At the DFT-PBEsol level, monoclinic SrAgAuSnS₄ (C2, #5) shows a V/N of 23.8 Å³ per atom.
At the DFT-PBEsol level, Fe5Si3 (Cmmm) shows an E_f of -0.53 eV/atom. When Fe5Si3 (P63/mcm) is measured, the formation enthalpy is -245 kJ/mol (298 K).
According to MACE-MPA-0 (machine-learned potential), tetragonal Co₂CuAl₄ (I4/mmm, #139) has a stiffness matrix element C44 of 44.22 GPa, a polycrystalline Poisson's ratio ν (Hill average) of 0.354, a longitudinal sound speed in the polycrystalline material of 5.827 km/s, a polycrystalline shear wave velocity of 2.768 km/s and a Debye characteristic temperature from elastic data of 389.5 K.
According to DFT (r2SCAN), a neutral vacancy on the O sublattice (v_O) (next to 5 Mg and 1 V) in tetragonal CaMg₆VO₈ (P4/mmm, #123) (32-atom cell) has a net spin magnetic moment per cell of 6 μ_B and a highest spin moment of any atom of 2.368 μ_B.